According to HISS, interstitial O near the interface of amorphous La2O3 on amorphous SiO2 (4.4 Å into the amorphous La2O3 from interface 1, bonded to 2 La + 1 Si at charge +2, bonded to 2 La + 1 Si at charge -2) (remark: one site in one model; includes a wider rearrangement of the stack; the defect moves or rebonds away from this site; its depth differs with its charge; the same calculation in HSE06 missed its lab check) has a (0/-2) charge transition level above the a-La₂O₃ VBM of 2.27 eV.